[r²SCAN] amorphous InGaZnO4 of low density (5.53 g/cm³), O atom (bonded to 1 In, 1 Ga and 1 Zn; 3.31 Å from the defect) at an O vacancy (charge +2; the missing O was bonded to 3 Ga and 1 Zn; nearest metals Ga at 2.1 Å, Zn at 2.3 Å, Ga at 2.4 Å, Ga at 2.4 Å and Ga at 3.1 Å) (remark: such values missed their lab check; a learned potential made the glass): nuclear quadrupole coupling constant C_Q of ¹⁷O = 4.00 MHz, EFG asymmetry parameter η = 0.11
[HSE06 on r2SCAN geometries] indium gallium oxide (amorphous, 1 In per 2 Ga), O atom (bonded to 3 Ga; to 2 In and 2 Ga without the defect; 2.80 Å from the defect) at interstitial H (charge -1; as a hydroxyl; nearest metals Ga at 2.5 Å, In at 2.6 Å, Ga at 2.7 Å, In at 2.7 Å and In at 3.5 Å) (remark: such values missed their lab check; a learned potential made the glass; metals trap two of the electrons, and in HSE06 such forms are almost never as stable as charge +1; includes a lasting rearrangement of the glass): nuclear quadrupole coupling constant C_Q of ¹⁷O = 5.09 MHz